Formula & Case & Theory & Remark & Result \\
\hline
gaseous MoH2Cl3 & name: trichlorodihydridomolybdenum & ωB97X-D3(BJ) & - & Hirshfeld charge of the molybdenum atom 0.56 e; Hirshfeld charge on each H atom -0.02 e; minimum Hirshfeld charge on a single Cl atom -0.20 e; most positive stockholder (Hirshfeld) charge of any Cl atom -0.15 e; Hirshfeld spin population on the Mo atom 0.82; per-atom H Hirshfeld spin population 0.01 \\
gaseous MoO(Me-amd)2⁺ & doublet, cation of: bis(N,N'-dimethylacetamidinato)oxomolybdenum & ωB97X-D3(BJ) & - & Hirshfeld charge of the molybdenum atom 0.91 e; Hirshfeld charge of the oxygen atom -0.28 e; Hirshfeld charge on each N,N'-dimethylacetamidinato ligand 0.18 e; Hirshfeld spin population on the Mo atom 0.92; Hirshfeld spin population on the O atom -0.04; Hirshfeld spin population on each N,N'-dimethylacetamidinato ligand 0.06 \\
gaseous MoSCl4⁺ & doublet, rearranged, cation of: tetrachlorosulfidomolybdenum & ωB97X-D3(BJ) & - & Hirshfeld charge of the molybdenum atom 0.68 e; Hirshfeld charge of the sulfur atom 0.14 e; minimum Hirshfeld charge on a single Cl atom 0.02 e; most positive stockholder (Hirshfeld) charge of any Cl atom 0.12 e; Hirshfeld spin population on the Mo atom 0.77; Hirshfeld spin population on the S atom -0.04 \\
gaseous Mo(NH2)⁻ & quintet, anion of: amidomolybdenum & ωB97X-D3(BJ) & - & Hirshfeld charge of the molybdenum atom -0.62 e; q$_{Hirshfeld}$(NH2 ligand) -0.38 e; Hirshfeld spin population on the Mo atom 3.89; net spin population on the amido moiety in the Hirshfeld scheme 0.11 \\
gaseous Mo(C4H6)(CO)3⁻ & doublet, anion of: (butadiene)tricarbonylmolybdenum & ωB97X-D3(BJ) & - & Hirshfeld charge of the molybdenum atom 0.28 e; Hirshfeld charge on the butadiene ligand -0.49 e; Hirshfeld q$_{min}$(CO ligand) -0.28 e; most positive stockholder (Hirshfeld) charge on a single carbon monoxide ligand -0.26 e; Hirshfeld spin population on the Mo atom 0.31; Hirshfeld spin population on the butadiene ligand 0.29 \\
gaseous MoCl(PMe3)2⁺ & quintet, cation of: chlorobis(trimethylphosphine)molybdenum & ωB97X-D3(BJ) & - & Hirshfeld charge of the molybdenum atom 0.41 e; Hirshfeld charge of the chlorine atom -0.26 e; least positive Hirshfeld charge on one trimethylphosphine ligand 0.39 e; most positive Hirshfeld charge on one trimethylphosphine ligand 0.46 e; Hirshfeld spin population on the Mo atom 3.48; Hirshfeld spin population on the Cl atom 0.16 \\
gaseous Mo(NH2)3⁻ & triplet, anion of: triamidomolybdenum & ωB97X-D3(BJ) & - & Hirshfeld charge of the molybdenum atom 0.04 e; partial charge carried by each NH₂ moiety in the Hirshfeld scheme -0.35 e; Hirshfeld spin population on the Mo atom 1.89; Hirshfeld spin population per amido ligand 0.04 \\
gaseous MoCl(CO)2 & name: dicarbonylchloromolybdenum & ωB97X-D3(BJ) & a ground state's spin is unsure & Hirshfeld charge of the molybdenum atom 0.44 e; Hirshfeld charge of the chlorine atom -0.29 e; sum of the C and O Hirshfeld charges in each carbonyl ligand -0.08 e; Hirshfeld spin population on the Mo atom 2.53; Hirshfeld spin population on the Cl atom 0.07; Hirshfeld spin population on each CO ligand 0.20 \\
gaseous MoMe(CO)⁻ & quintet, anion of: carbonyl(methyl)molybdenum & ωB97X-D3(BJ) & a ground state's spin is unsure & Hirshfeld charge of the molybdenum atom 0.03 e; charge on the methyl ligand from Hirshfeld population analysis -0.48 e; Hirshfeld charge on the CO ligand -0.54 e; Hirshfeld spin population on the Mo atom 3.85; Hirshfeld spin population on the methyl ligand 0.11; Hirshfeld spin density on the CO ligand 0.04 \\
gaseous MoBr5⁺ & singlet, cation of: molybdenum pentabromide & ωB97X-D3(BJ) & a ground state's spin is unsure & Hirshfeld charge of the molybdenum atom 0.63 e; minimum Hirshfeld charge on a single Br atom 0.05 e; most positive stockholder (Hirshfeld) charge of any Br atom 0.16 e \\
gaseous MoI2 & name: molybdenum diiodide & ωB97X-D3(BJ) & - & Hirshfeld charge of the molybdenum atom 0.39 e; Hirshfeld charge on each I atom -0.19 e; Hirshfeld spin population on the Mo atom 3.75; per-atom I Hirshfeld spin population 0.12 \\
gaseous MoO2(Me-amd)2⁺ & doublet, cation of: bis(N,N'-dimethylacetamidinato)dioxomolybdenum & ωB97X-D3(BJ) & - & Hirshfeld charge of the molybdenum atom 0.92 e; Hirshfeld charge on each O atom -0.32 e; least positive Hirshfeld charge on one N,N'-dimethylacetamidinato ligand 0.13 e; most positive Hirshfeld charge on one N,N'-dimethylacetamidinato ligand 0.58 e; Hirshfeld spin population on the Mo atom 0.00; lowest spin population on an individual oxygen atom from Hirshfeld analysis 0.00 \\
gaseous Mo(NH2)4 & name: tetraamidomolybdenum & ωB97X-D3(BJ) & - & Hirshfeld charge of the molybdenum atom 0.68 e; partial charge carried by each NH₂ moiety in the Hirshfeld scheme -0.17 e \\
gaseous MoCl2(PMe3)2⁻ & doublet, anion of: dichlorobis(trimethylphosphine)molybdenum & ωB97X-D3(BJ) & a ground state's spin is unsure & Hirshfeld charge of the molybdenum atom 0.13 e; minimum Hirshfeld charge on a single Cl atom -0.44 e; most positive stockholder (Hirshfeld) charge of any Cl atom -0.42 e; least positive Hirshfeld charge on one trimethylphosphine ligand -0.17 e; most positive Hirshfeld charge on one trimethylphosphine ligand -0.10 e; Hirshfeld spin population on the Mo atom 0.79 \\
gaseous MoCl4(NEt2)⁺ & singlet, cation of: tetrachloro(diethylamido)molybdenum & ωB97X-D3(BJ) & the ion is at best metastable & Hirshfeld charge of the molybdenum atom 0.79 e; minimum Hirshfeld charge on a single Cl atom -0.11 e; most positive stockholder (Hirshfeld) charge of any Cl atom -0.01 e; net charge on the diethylamido moiety from Hirshfeld population analysis 0.46 e \\
gaseous MoHF⁺ & quartet, cation of: fluorohydridomolybdenum & ωB97X-D3(BJ) & - & Hirshfeld charge of the molybdenum atom 1.21 e; Hirshfeld charge of the hydrogen atom -0.05 e; Hirshfeld charge of the fluorine atom -0.16 e; Hirshfeld spin population on the Mo atom 2.89; Hirshfeld spin population on the H atom 0.00; Hirshfeld spin population on the F atom 0.11 \\
gaseous Mo(CO)4(CNMe) & name: tetracarbonyl(methyl isocyanide)molybdenum & ωB97X-D3(BJ) & - & Hirshfeld charge of the molybdenum atom 0.26 e; Hirshfeld q$_{min}$(CO ligand) -0.16 e; most positive stockholder (Hirshfeld) charge on a single carbon monoxide ligand -0.07 e; Hirshfeld charge on the methyl isocyanide ligand 0.14 e \\
gaseous MoO(NH2)2⁻ & doublet, anion of: diamidooxomolybdenum & ωB97X-D3(BJ) & - & Hirshfeld charge of the molybdenum atom 0.20 e; Hirshfeld charge of the oxygen atom -0.51 e; partial charge carried by each NH₂ moiety in the Hirshfeld scheme -0.35 e; Hirshfeld spin population on the Mo atom 0.94; Hirshfeld spin population on the O atom -0.03; Hirshfeld spin population per amido ligand 0.04 \\